DFT results

MnSe (space group R-3m), under an applied pressure of 2 GPa; DFT (PBE); ΔV/V_0: -2.782 %
Hf2ZrO6 (space group I4/mmm), at 8 GPa; DFT (r2SCAN); ΔV/V_0: -2.745 %
Nb₂SrBa₃O₉ (space group P6₃/mmc), under an applied pressure of 4 GPa; DFT (PBE); ΔV/V_0: -4.360 %
PtSiCSn (space group R3m), under an applied pressure of 4 GPa; rev-vdW-DF2; ΔV/V_0: -2.588 %
RuH₃ (space group R-3c), under an applied pressure of 4 GPa; DFT (PBE); ΔV/V_0: -4.615 %
AlB3N4 (space group P-6m2), at 6 GPa; r2SCAN+D3(BJ); ΔV/V_0: -11.51 %
Cu₁₀ScSr (space group P6/mmm), under an applied pressure of 8 GPa; DFT (PBE); ΔV/V_0: -6.807 %
In₂SeS (space group P3m1), under an applied pressure of 3 GPa; PBE+D3(BJ); ΔV/V_0: -7.704 %
Zr₂CaBaO₆ (space group P4/mmm), under an applied pressure of 5 GPa; DFT (PBE); ΔV/V_0: -3.027 %
Zn2STe (space group P3m1), at 1 GPa; DFT (PBE); ΔV/V_0: -1.837 %
La2YLuO6 (space group P3m1), at 1.5 GPa; DFT (PBE); ΔV/V_0: -1.177 %
Al₂InPAs₂ (space group I-4m2), under an applied pressure of 2 GPa; DFT (r2SCAN); ΔV/V_0: -2.529 %
CdPbSSe (space group P-6m2), under an applied pressure of 6 GPa; PBE+D3(BJ); ΔV/V_0: -14.96 %
NbTi₆N₇ (space group R-3m), under an applied pressure of 3 GPa; DFT (PBE); ΔV/V_0: -1.041 %
NbFeSn₂O₆ (space group P4/mmm), under an applied pressure of 1.5 GPa; DFT (PBEsol); ΔV/V_0: -0.994 %
Sn5C4Ge (space group R3m), at 5 GPa; DFT (PBEsol); ΔV/V_0: -5.430 %